Task: estimate the r2SCAN ΔSCF on r2SCAN+rVV10 geometries result for an O atom (in a molecule with no bond to the surface; bonded to H and C; donating an H bond to O) of intact adsorbed acetylacetone (enol) on (101)-oriented α-cristobalite SiO2 with surface concentrations of 2.4 × 10¹⁴ OSi(CH3)3/cm² and 2.4 × 10¹⁴ OH/cm² (at a coverage of 0.61/nm²) (remark: its lab check passed, but had no case like this; one of several forms of this termination; at best metastable, as a reacted form is lower).
Answer: O 1s BE (vs. E_vac of the adsorbate-free surface, one-point calibration to experiment) 538.48 eV, O 1s core-level shift with respect to the substrate line 1.22 eV, ΔBE_initial(O 1s) vs. substrate peak 1.33 eV and screening component of the substrate-referenced oxygen 1s binding-energy shift -0.11 eV

Q: What does HSE06 ΔSCF on r2SCAN+rVV10 geometries give for a surface O atom (bonded to H and 2 Al, and to Hf of the adsorbate; donating 2 H bonds to O; level with the adsorbate-free surface's top heavy atom; O-Al 1.91 to 2.02 Å, O-adsorbate Hf 2.18 Å) beside the adsorbed product of the step O-H* + HfI4 → O-HfI3* + HI on hydroxylated α-Al2O3 (0001) facet with bridge-bonded OH at a surface concentration of 15.3/nm² (at a coverage of 0.73/nm²) (remark: its lab check passed, but had no case like this; the product may have lower forms)?
A: The O 1s BE (vs. E_vac of the adsorbate-free surface, one-point calibration to experiment) is 536.23 eV and the O 1s core-level shift with respect to the substrate line is 2.07 eV.

Q: What does HSE06 ΔSCF on r2SCAN+rVV10 geometries give for a surface O atom (bonded to 3 Hf, and to Mo of the adsorbate; 1.1 Å below the adsorbate-free surface's top heavy atom) beside intact adsorbed MoO2Cl2 on hydroxylated (-111) face of monoclinic-phase HfO2 bearing 2.3 terminal and 2.3 bridging OH groups per square nanometer (at a coverage of 0.76/nm²) (remark: its lab check passed, but had no case like this)?
A: The O 1s BE (vs. E_vac of the adsorbate-free surface, one-point calibration to experiment) is 535.52 eV and the O 1s core-level shift with respect to the substrate line is 0.32 eV.